{"formula": "Al1 F5 Ge1", "sg": "Immm", "xc": "r2SCAN meta-GGA", "electron effective mass along [100] [m_0]": 0.61, "effective mass of electrons along the crystallographic b axis [m_0]": 0.80, "electron mass parallel to the c-axis [m_0]": 6.2}